Simulation summary

trisilicon tetranitride, lattice N atom given an initial recoil energy, β-Si3N4 type, PKA site: off 3-fold axes, CN = 3 (Si), cell: 182 atoms, 0 K, recoil angle to [0001] ≈ 3°, to a PKA→neighbor bond vector = 34°, impact parameter b = 0.1 Å for N at 2.9 Å along the recoil direction, E_PKA = 29.7 eV, one trajectory / r²SCAN molecular dynamics / number of N lattice sites left unoccupied 1 / number of Si lattice sites left unoccupied 0.00 / total number of atoms left in interstitial, off-lattice or antisite positions 2 / number of replacement atoms (excluding antisites) 0.00 / final distance of the primary recoil atom from its original lattice site 2.0 Å